We ran r2SCAN meta-GGA on an O atom (bonded to 3 Ga at 1.84 to 1.98 Å) in amorphous Ga2O3 (a-Ga2O3) (defect-free, quenched sample 2) (remark: such values missed their lab check; a learned potential made the glass) and found that its ¹⁷O quadrupole coupling constant (C_Q) is 5.11 MHz and its quadrupole asymmetry parameter η is 0.38.

We ran HSE06 on r²SCAN geometries on an O atom (of a hydroxyl; neighbours Ga at 1.86 Å (which has 5 O), In at 2.14 Å (6 O), In at 2.61 Å (4 O); H at 1.006 Å; 1.01 Å from the defect) at interstitial H (charge -1; as a hydroxyl; nearest metals Ga at 2.3 Å, In at 2.4 Å, Ga at 2.6 Å, Zn at 2.6 Å and In at 2.6 Å) in amorphous indium gallium zinc oxide with an atomic ratio of In:Ga:Zn = 1:2:1 (remark: such values missed their lab check; a learned potential made the glass; metals trap two of the electrons, and in HSE06 such forms are almost never as stable as charge +1; includes a lasting rearrangement of the glass) and found that its ¹⁷O quadrupole coupling constant (C_Q) is 4.57 MHz and its quadrupole asymmetry parameter η is 0.61.

We ran LAK on r²SCAN geometries on an O atom (bonded to 3 In and 1 Zn; 3.37 Å from the defect) at an O vacancy (charge +2; the missing O was bonded to 1 In and 2 Ga; nearest metals Ga at 2.3 Å, In at 2.5 Å, Ga at 2.6 Å, In at 3.1 Å and In at 3.6 Å) in amorphous indium gallium zinc oxide with an atomic ratio of In:Ga:Zn = 2:1:1 (remark: such values missed their lab check; a learned potential made the glass) and found that its ¹⁷O quadrupole coupling constant (C_Q) is -3.23 MHz.

When an O atom (bonded to 2 In and 1 Ga; 3.00 Å from the defect) at interstitial H (charge -1; as H on metal; nearest metals Zn at 1.6 Å, In at 2.5 Å, Zn at 2.7 Å, Zn at 3.0 Å and In at 3.1 Å) in amorphous InGaZnO4 with a low mass density of 4.75 g cm⁻³ is calculated with LAK on r²SCAN geometries (remark: such values missed their lab check; a learned potential made the glass; usually not the lowest form at this charge; includes a lasting rearrangement of the glass), the ¹⁷O quadrupole coupling constant (C_Q) is 5.02 MHz.

When an O atom (bonded to 2 In and 1 Ga; 3.86 Å from the defect) at interstitial H (charge -1; as a hydroxyl; nearest metals Ga at 2.3 Å, In at 2.5 Å, In at 2.7 Å, In at 2.7 Å and In at 2.9 Å) in a-In-Ga-O (cation ratio In:Ga = 1:1) is calculated with HSE06 on r²SCAN geometries (remark: such values missed their lab check; a learned potential made the glass; metals trap two of the electrons, and in HSE06 such forms are almost never as stable as charge +1), the ¹⁷O quadrupole coupling constant (C_Q) is 5.54 MHz.

We ran LAK on r²SCAN geometries on an O atom (bonded to 1 Ga and 3 Zn at 1.89 to 2.18 Å) in amorphous Ga-Zn oxide (Ga:Zn = 1:1) (defect-free, quenched sample 1) (remark: such values missed their lab check; a learned potential made the glass) and found that its ¹⁷O quadrupole coupling constant (C_Q) is 3.57 MHz.

When an O atom (bonded to 2 In, 1 Ga and 1 Zn; 2.58 Å from the defect) at an O vacancy holding two H (charge +2; as one H on metal and a hydroxyl; the missing O was bonded to 1 In, 1 Ga and 2 Zn; nearest metals Zn at 1.8 Å, Zn at 2.0 Å, Ga at 2.2 Å, In at 2.9 Å and Zn at 3.3 Å) in amorphous indium gallium zinc oxide with an atomic ratio of In:Ga:Zn = 2:1:2 is calculated with HSE06 on r²SCAN geometries (remark: such values missed their lab check; a learned potential made the glass), the ¹⁷O quadrupole coupling constant (C_Q) is 2.42 MHz.

When an O atom (bonded to 1 Ga and 2 Zn; 2.56 Å from the defect) at interstitial H (charge +1; as a hydroxyl; nearest metals Zn at 2.3 Å, Zn at 2.5 Å, Zn at 2.5 Å, In at 2.6 Å and Ga at 2.7 Å) in amorphous indium gallium zinc oxide with an atomic ratio of In:Ga:Zn = 1:1:4 is calculated with HSE06 on r²SCAN geometries (remark: such values missed their lab check; a learned potential made the glass), the ¹⁷O quadrupole coupling constant (C_Q) is 5.39 MHz.

We ran r²SCAN with semicore states on an O atom (bonded to 2 Ga and 2 Zn at 1.89 to 2.11 Å) in amorphous indium gallium zinc oxide with an atomic ratio of In:Ga:Zn = 1:3:6 (defect-free, quenched sample 1) (remark: such values missed their lab check; a learned potential made the glass) and found that its ¹⁷O quadrupole coupling constant (C_Q) is -2.61 MHz.

When an O atom (bonded to 3 In; 3.61 Å from the defect) at interstitial H (charge -1; as H on metal; nearest metals Zn at 1.8 Å, In at 1.9 Å, Ga at 2.9 Å, Zn at 3.1 Å and In at 3.1 Å) in amorphous In-Ga-Zn oxide (In:Ga:Zn = 3:2:1) is calculated with HSE06 on r²SCAN geometries (remark: such values missed their lab check; a learned potential made the glass; usually not the lowest form at this charge), the ¹⁷O quadrupole coupling constant (C_Q) is 5.84 MHz.

When an O atom (bonded to 2 In, 1 Ga and 1 Zn; 2.83 Å from the defect) at an O vacancy (charge +2; the missing O was bonded to 4 In; nearest metals In at 2.3 Å, In at 2.3 Å, In at 2.6 Å, In at 2.6 Å and In at 3.3 Å) in amorphous indium gallium zinc oxide with an atomic ratio of In:Ga:Zn = 4:2:3 is calculated with LAK on r²SCAN geometries (remark: such values missed their lab check; a learned potential made the glass; the sign means little, as η is near 1), the ¹⁷O quadrupole coupling constant (C_Q) is -3.14 MHz.

We ran r2SCAN meta-GGA on an O atom (neighbours Zn at 1.88 Å (which has 3 O), Zn at 1.94 Å (3 O), Zn at 1.94 Å (4 O), Zn at 2.07 Å (5 O); 2.75 Å from the defect) at an O vacancy holding one H (charge +1; as H on metal; the missing O was bonded to 2 In and 1 Zn; nearest metals Zn at 1.8 Å, In at 2.1 Å, Zn at 2.7 Å, In at 2.7 Å and Zn at 2.9 Å) in a-In-Zn-O (cation ratio In:Zn = 1:3) (remark: such values missed their lab check; a learned potential made the glass; includes a lasting rearrangement of the glass) and found that its ¹⁷O quadrupole coupling constant (C_Q) is 3.14 MHz and its quadrupole asymmetry parameter η is 0.48.